DFT results

formula  symmetry  system  functional  result
Al2AsP  P3m1  -  GW (G0W0 from PBE)  theoretical minimum direct band gap 2.566 eV
cubic barium zirconate  Pm-3m  -1.5% biaxial strain in the (001) plane  CHGNet 0.3.0 (machine-learned potential)  ΔE vs. the undeformed cell 6.966 meV atom⁻¹; average in-plane stress (σ_xx + σ_yy)/2 (tensile > 0) -4.764 GPa